formula  symmetry  system  functional  remark  result  measured
ordered HfSe₀.₂₅S₁.₇₅  #156  -  PBE+D3(BJ)  -  calculated density 6.388 g/cc; mean nearest-neighbor separation 2.548 Å; unit-cell parameter a 7.240 Å; c-axis lattice parameter 5.826 Å; S–neighbour distance averaged over the 3 closest atoms 2.541 Å; Se–neighbour distance averaged over the 3 closest atoms 2.665 Å  -
ilmenite NaNbO₃  -  (101̄1) surface, 13.4-Å-thick slab  r²SCAN  -  EA 2.58 eV  -
ordered WGe₀.₅Si₁.₅  #39  -  GGA-PBEsol  -  density of states within about 0.4 eV of the Fermi energy 0.148 states/eV per atom  -
CdZnSSe  #156  neutral cadmium self-interstitial (Cdᵢ), (0001) biaxial strain ε = +1% (indexed on the ordered crystal's axes), 36 atoms per cell, elemental reference states  rVV10  doubtful: it includes the strain energy of another functional's geometry  energy of formation 2.28 eV  -
Y2HfGeO7  Cm  (010) surface, 4.6 Å film  GGA-PBE  -  ionization energy 4.91 eV  -
Sn₂GeSe₆  #12  -  PBE0@PBE  -  calculated maximum bandgap in the neighbourhood of the Fermi energy 1.147 eV; calculated occupied-unoccupied gap 1.147 eV  -
Co3Al  Pm-3m  (111) surface, 8.1 Å film  MACE-MPA-0 (machine-learned potential)  -  specific surface energy 1.88 J m⁻²  -
tetradymite-type Sb₂SeTe₂  -  -  rSCAN  doubtful: it includes the strain energy of another functional's geometry  E_form -0.17 eV per atom  -
6H-ZnS  #186  (101̄0) surface, 7.5-Å-thick slab  revPBE+D3  -  ionization energy 4.67 eV  ZnS (phase not stated): ionisation energy 7.5 eV (photothreshold)
TiBrCl  #129  (100) surface, 9.2-Å-thick slab  GGA-PBE  -  specific surface energy 0.09 J m⁻²  -
TiAl₃O₆  #146  neutral aluminum vacancy (VAl) (site 3 of 3), supercell size: 40 atoms  GGA-PBE  -  total magnetic moment per cell 1 μ_B; maximum site-projected spin moment 0.430 μ_B  -
Al  -  (110) film, about 10 Å thick  LDA  -  density of states within about 0.2 eV of the Fermi energy 0.499 states/eV per atom  -
TiTaC  #160  -  PET-OMat-S (machine-learned potential)  -  minimum optical phonon frequency ω_min at the Γ point (imaginary modes negative) 202.2 1/cm  -
Al₄PAs₂Sb  #111  substitutional nitrogen on the phosphorus site (NP), 1 of 8 replaced  r²SCAN  -  unit-cell parameter a 5.717 Å; c-axis lattice parameter 5.709 Å; average bond length at the dopant site (4 nearest neighbors) 2.024 Å; ΔV_atom/V_atom -1.965 %  -
MoReS₄  #8  atomically thin sheet, 1L  PBE+D3(BJ)  -  cleavage energy E_cl 0.58 J m⁻²  -
Sn2CGe  P3m1  Sb substituting for Ge, 1 in 9  GGA-PBEsol  doubtful: it includes the strain energy of another functional's geometry  substitution energy 0.66 eV  -